- Ti3SnB (space group P63/mmc): r2SCAN meta-GGA wavelength of the reflectance dip 540 nm, reflectivity at the bottom of the spectral dip 39 %
- ScTiSnC (space group P63mc): r2SCAN meta-GGA wavelength of the reflectance dip 400 nm, reflectivity at the bottom of the spectral dip 42 %
- La6IrP2S3 (space group C2/m): r2SCAN+rVV10 wavelength of the reflectance dip 740 nm, reflectivity at the bottom of the spectral dip 12 %
- Ba7Ru4O15Cl2 (space group R-3m): r2SCAN meta-GGA wavelength of the reflectance dip 690 nm, reflectivity at the bottom of the spectral dip 9 %
- Au3In2Sn2 (space group C2/m): r2SCAN meta-GGA wavelength of the reflectance dip 700 nm, reflectivity at the bottom of the spectral dip 70 %
- La3Rh2IrSn3 (space group P-62m): r2SCAN meta-GGA wavelength of the reflectance dip 600 nm, reflectivity at the bottom of the spectral dip 46 %
- ScZnGe2 (space group I4/mmm): r2SCAN meta-GGA wavelength of the reflectance dip 660 nm, reflectivity at the bottom of the spectral dip 55 %
- LaPdPb (space group P-62m): r2SCAN meta-GGA wavelength of the reflectance dip 440 nm, reflectivity at the bottom of the spectral dip 43 %
- YbPt2 (space group Fd-3m): r2SCAN meta-GGA wavelength of the reflectance dip 480 nm, reflectivity at the bottom of the spectral dip 47 %
- Sr2PtSn (space group P21/m): r2SCAN meta-GGA wavelength of the reflectance dip 480 nm, reflectivity at the bottom of the spectral dip 32 %
- Ni3In2Te2 (space group R-3m): r2SCAN meta-GGA wavelength of the reflectance dip 390 nm, reflectivity at the bottom of the spectral dip 46 %
- Y4PdAl12 (space group Im-3m): r2SCAN meta-GGA wavelength of the reflectance dip 420 nm, reflectivity at the bottom of the spectral dip 56 %
- Sc4Ru5Ga (space group P4/mmm): r2SCAN meta-GGA wavelength of the reflectance dip 590 nm, reflectivity at the bottom of the spectral dip 34 %
- Sc4HfN4 (space group R-3m): r2SCAN meta-GGA wavelength of the reflectance dip 440 nm, reflectivity at the bottom of the spectral dip 10 %
- HoCoGe2 (space group Cmcm): r2SCAN meta-GGA wavelength of the reflectance dip 530 nm, reflectivity at the bottom of the spectral dip 38 %
- HfZrAu (space group P4/mmm): r2SCAN meta-GGA wavelength of the reflectance dip 500 nm, reflectivity at the bottom of the spectral dip 51 %
- Mn4GaAlC2 (space group P-6m2): r2SCAN meta-GGA wavelength of the reflectance dip 690 nm, reflectivity at the bottom of the spectral dip 51 %
- PrMn7O12 (space group C2/m): r2SCAN+U wavelength of the reflectance dip 610 nm, reflectivity at the bottom of the spectral dip 10 %
- Ba2AlGe3 (space group Pmm2): r2SCAN meta-GGA wavelength of the reflectance dip 700 nm, reflectivity at the bottom of the spectral dip 31 %
- Ba2Pt3ZnGa4 (space group P-4m2): r2SCAN meta-GGA wavelength of the reflectance dip 410 nm, reflectivity at the bottom of the spectral dip 43 %
- ThIn3 (space group Pm-3m): r2SCAN meta-GGA wavelength of the reflectance dip 650 nm, reflectivity at the bottom of the spectral dip 66 %
- Rb2NiBr4Cl2 (space group I4/mmm): r2SCAN+U+rVV10 wavelength of the reflectance dip 690 nm, reflectivity at the bottom of the spectral dip 4 %
- Hf2CuSb3 (space group P-4m2): r2SCAN meta-GGA wavelength of the reflectance dip 410 nm, reflectivity at the bottom of the spectral dip 40 %
- YCuZn6 (space group R-3m): r2SCAN meta-GGA wavelength of the reflectance dip 570 nm, reflectivity at the bottom of the spectral dip 52 %
- SrYRh4 (space group F-43m): r2SCAN meta-GGA wavelength of the reflectance dip 470 nm, reflectivity at the bottom of the spectral dip 50 %
- Ti2Ta2In (space group I4/mmm): r2SCAN meta-GGA wavelength of the reflectance dip 410 nm, reflectivity at the bottom of the spectral dip 42 %
- AgAu2GeTe4 (space group I-42m): r2SCAN+rVV10 wavelength of the reflectance dip 620 nm, reflectivity at the bottom of the spectral dip 25 %
- YAm2O6 (space group Immm): r2SCAN meta-GGA wavelength of the reflectance dip 550 nm, reflectivity at the bottom of the spectral dip 11 %
- MoRuZn (space group I4mm): r2SCAN meta-GGA wavelength of the reflectance dip 560 nm, reflectivity at the bottom of the spectral dip 52 %
- Ti3Zn2Ga4 (space group C2/m): r2SCAN meta-GGA wavelength of the reflectance dip 470 nm, reflectivity at the bottom of the spectral dip 42 %
- Zr5Rh6In (space group Immm): r2SCAN meta-GGA wavelength of the reflectance dip 500 nm, reflectivity at the bottom of the spectral dip 41 %
- Zr2Al3Si2 (space group C2/m): r2SCAN meta-GGA wavelength of the reflectance dip 600 nm, reflectivity at the bottom of the spectral dip 51 %